Calculated properties

formula  symmetry  system  method  remark  energy of formation [eV]
Y3FeAl3Sn2  P-62m  neutral Y-on-Al antisite, 27-atom cell, from the pure elements  PBEsol  -  1.0
SnCd4S5  I4/mmm  neutral point defect V_Cd (site 1 of 2), 50-atom simulation cell, with respect to the elemental phases  PBEsol  -  0.6
pyrochlore mercury pyroantimonate  -  neutral point defect V_O (2-fold site), 44-atom simulation cell, with respect to the elemental phases  HSE06  -  3.3
AlZnCa  C2/m  neutral point defect O_i, 36-atom simulation cell, with respect to the elemental phases  PBEsol  -  -4.0
NaPSe3  P-1  neutral point defect V_Se (site 1 of 3), 30-atom simulation cell, with respect to the elemental phases  PET-OMAD-S (machine-learned potential)  -  1.0
K3TeH  Pm-3m  neutral point defect H_i, 40-atom simulation cell, with respect to the elemental phases  PBEsol  doubtful  1.6
Hf3Cu2Zn3  P-62m  neutral Cu vacancy, 24-atom cell, from the pure elements  HSE06  doubtful: it includes the strain energy of another functional's geometry  0.8
Sr2H3B5O11  C2  neutral point defect V_B (site 1 of 3), 42-atom simulation cell, with respect to the elemental phases  HSE06  -  11.5
NiRhTi2Sb2  R3m  neutral point defect V_Ni, 24-atom simulation cell, with respect to the elemental phases  TM  doubtful: it includes the strain energy of another functional's geometry  1.1
Ge4Si11C  Cm  neutral point defect V_Ge (site 2 of 4), 32-atom simulation cell, with respect to the elemental phases  r2SCAN+SOC  doubtful: it includes the strain energy of another functional's geometry  3.0
InNiSc2  P4/mmm  neutral point defect V_In, 32-atom simulation cell, with respect to the elemental phases  r²SCAN  -  2.0
Al2Ga4P3Sb3  P3m1  neutral point defect Ga_Al (next to 3 P and 1 Sb), 36-atom simulation cell, with respect to the elemental phases  r2SCAN+D3(BJ)  doubtful: it includes the strain energy of another functional's geometry  0.3
TlMnAlF6  P312  neutral O interstitial, 27-atom cell, from the pure elements  r²SCAN  -  0.9
Hf3CaN4  P63/mmc  neutral point defect N_i, 48-atom simulation cell, with respect to the elemental phases  HSE06  doubtful: it includes the strain energy of another functional's geometry  2.4
TiPt4Se10  P-3m1  neutral Se-on-Pt antisite (site 2 of 2), 45-atom cell, from the pure elements  HSE06+D3(BJ)  doubtful: it includes the strain energy of another functional's geometry  2.0
Ga3Co2RuSc3  P31m  neutral point defect Ru_Ga, 27-atom simulation cell, with respect to the elemental phases  PET-OMat-S (machine-learned potential)  -  1.3
Nb3TiC2Sn2  P3m1  neutral point defect V_C (next to 6 Nb), 32-atom simulation cell, with respect to the elemental phases  PET-MAD-S 1.6 (machine-learned potential)  -  2.0
InBiCu2Se4  I-42m  neutral point defect V_Se, 32-atom simulation cell, with respect to the elemental phases  MACE-MPA-0 (machine-learned potential)  -  1.3
BiPt2Sb  P-6m2  neutral point defect Pt_i, 32-atom simulation cell, with respect to the elemental phases  HSE06  doubtful: it includes the strain energy of another functional's geometry  0.7
CaH2O2  P-3m1  neutral point defect Ca_i, 70-atom simulation cell, with respect to the elemental phases  r²SCAN  -  2.6
Ga3Ba4Ge  Pmm2  neutral point defect V_Ba (next to 8 Ba, 3 Ga and 4 Ge), 32-atom simulation cell, with respect to the elemental phases  PBEsol  -  2.0
Al2Ag2La  P4/nmm  neutral point defect V_Ag (5-fold site), 40-atom simulation cell, with respect to the elemental phases  r2SCAN-L  doubtful: it includes the strain energy of another functional's geometry  0.7
SnPb3SSe3  Amm2  neutral point defect V_Se (next to 4 Pb and 2 Sn), 32-atom simulation cell, with respect to the elemental phases  PET-MAD-S 1.6 (machine-learned potential)  -  2.5
Al8Cu4Zr  Immm  neutral point defect V_Al (site 3 of 4), 26-atom simulation cell, with respect to the elemental phases  r2SCAN+SOC  doubtful: it includes the strain energy of another functional's geometry  0.3
Ga5HfMg2  P-1  neutral point defect V_Mg, 32-atom simulation cell, with respect to the elemental phases  PET-OMAD-S (machine-learned potential)  -  0.1
PbScIO6  P312  neutral point defect Cu_i, 27-atom simulation cell, with respect to the elemental phases  PBEsol  doubtful: two programs disagree under PBEsol  1.0
Al4Zn4Ag3  P-1  neutral point defect H_i, 33-atom simulation cell, with respect to the elemental phases  r2SCAN+rVV10  -  0.6
NaYO2  C2/c  neutral Y vacancy (site 1 of 2), 32-atom cell, from the pure elements  HSE06  doubtful: it includes the strain energy of another functional's geometry  14.3
RhMg2Sr  R3m  neutral point defect V_Rh, 32-atom simulation cell, with respect to the elemental phases  PBEsol  -  1.0
Hf2Nb2C3  P-1  neutral Nb interstitial, 35-atom cell, from the pure elements  PET-OMAD-S (machine-learned potential)  -  6.0
Bi4V2O11  P-1  neutral O vacancy (site 4 of 6), 34-atom cell, from the pure elements  LDA  doubtful: it includes the strain energy of another functional's geometry  5.7
antimony sulfide bromide  C2/m  neutral point defect Sb_S, 36-atom simulation cell, with respect to the elemental phases  rVV10  -  1.8